compound & symmetry & case & functional & remark & thin-film resistivity at 295 K (5 nm thick) [μΩ cm] & thin-film resistivity at 295 K (10 nm thick) [μΩ cm] & thin-film resistivity at 295 K (20 nm thick) [μΩ cm] \\
\hline
Lu2Ni2In & Cmmm & (001) top surface, current along [100], single crystal with fully diffuse surfaces, with the a axis shorter than b & r2SCAN + a Boltzmann size-effect model & not checked against measurements; its bulk resistivity comes from a calculation that missed its lab check & 14.0 & 12.3 & 11.2 \\